According to GGA-PBE, RuCo₄Si₁₀ (C2/m, No. 12) (-0.75% axial strain in the [010] direction) has a lattice parameter a of 12.27 Å, a unit-cell edge length b of 3.781 Å, a c-axis lattice parameter of 9.240 Å, a ρ_calc of 5.192 g cm⁻³, a mean nearest-neighbor separation of 2.307 Å and a d_min(Co–first shell) of 2.278 Å. At the MACE-MPA-0 (machine-learned potential) level, NbMoCo₄ (F4̄3m, No. 216) (+3% axial strain in the [111] direction) shows a cell volume per atom of 12.5 A^3/atom. At the HSE06@PBE level, ZnO (F4̄3m, No. 216) shows a calculated smallest valence-to-conduction band gap at the same k-point of 2.339 eV. When it is measured, the band gap is 3.27 eV (zinc blende). According to PET-OMAD-S+D3(BJ) (machine-learned potential), ordered In₀.₅Ga₀.₅Sb (P3m1, No. 156) has a cell volume per atom of 30.4 A^3/atom. According to PET-OMat-S (machine-learned potential), PbSi₂N₄ (P2₁/m, No. 11) (remark: without LO-TO splitting) has an ω_max(Γ) of 981 1/cm. At the LAK level, IrCu (R3̄m, No. 166) shows a density of states N(E) averaged over approximately EF ± 0.2 eV of 1.171 states/eV per atom and a mean Fermi velocity ⟨vF⟩ of 3.625 10⁵ m/s. According to r²SCAN, In₅AlN₆ (P31m, No. 157) has a lattice parameter a of 6.008 Å, a c-axis lattice parameter of 5.596 Å, a ρ_calc of 6.503 g cm⁻³ and a mean nearest-neighbor separation of 2.044 Å. At the GGA-PBEsol level, MoNbCo₆ (P6̄m2, No. 187) shows a ρ_calc of 10.01 g cm⁻³, a mean nearest-neighbor separation of 2.450 Å, a lattice parameter a of 5.064 Å, a c-axis lattice parameter of 4.054 Å and an average nearest-neighbor distance at the 12-coordinate Mo site of 2.530 Å.